With rev-vdW-DF2, we obtain for an ordered monolayer of the phosphonic acid C6H7O3P (R-PO(OH)2 → RPO3H* + ½ H2, R = phenyl) on bare ZrN(100) (3.18 molecules per nm², 1 per cell) (remark: this kind of calculation missed its lab check; such tilts were far too large) a polar angle of the tail axis measured from the substrate normal of 39 °.
With rev-vdW-DF2, we obtain for an ordered monolayer of the aminosilane C10H12F5NSi (O-H* + R-SiMe2(NMe2) → O-SiMe2R* + HNMe2, R = pentafluorophenyl) on β-Si$_3$N$_4$(0001) substrate with 6.0 OH sites/nm² and 6.0 NH sites/nm² (packing density 2 molecules/nm², 1 per supercell) (remark: this kind of calculation missed its lab check; such tilts were far too large) a polar angle of the tail axis measured from the substrate normal of 56 °.
With rev-vdW-DF2, we obtain for an ordered monolayer of the phosphonic acid C11H26NO3P (R-PO(OH)2 → RPO3H* + H*, R = 11-aminoundecyl, H* on a surface anion) on clean rutile SnO$_2$ (110) surface (packing density 2.33 molecules/nm², 1 per supercell) (remark: this kind of calculation missed its lab check; sensitive to the slab's thickness; such tilts were far too large; protons moved, so the layer isn't quite the equation's product) a polar angle of the tail axis measured from the substrate normal of 65 °.